Crystal	Method	Remark	Change in adsorption energy from the pristine sheet to the deepest site, negative if more strongly bound [eV]
one Si atom on free-standing graphene with a six-atom hole (one ring) whose 6 rim atoms are replaced by N	HSE06-D3(BJ) on r2SCAN+rVV10 geometries	barely checked against measurements	-4.47